DFT results

| compound | symmetry | method | remark | ΔE (vs. R-3m phase) [meV atom⁻¹] |
|---|---|---|---|---|
| AgAlO2 | I-42d | LDA (VWN) | doubtful: it includes the strain energy of another functional's geometry | 179.7 |
| Bi2Se2Te | No. 71 | rev-vdW-DF2 | - | 82.69 |